Crystal & Space group & Theory & Calculated electronic band gap [eV] \\
\hline
Y$_4$Cu$_3$AgSn$_2$ & No. 8 & DFT-r2SCAN & 0.00 \\